Simulation summary

[r2SCAN meta-GGA] trigonal Bi2CNSc4 in P-3m1: E_form = -1.03 eV per atom
[r2SCAN meta-GGA] monoclinic C3Cr4Nb2Si3 in C2/c: DOS at EF = 0.54 per eV per atom